First-principles data

At the r²SCAN with HSE06 band edges level, N replacing O (N_O) in AgAuO₂ in P2₁/c (in equilibrium with the competing phases the host would decompose into) shows a ΔH_f (E_F = E_VBM + E_g/2) of 3.57 eV.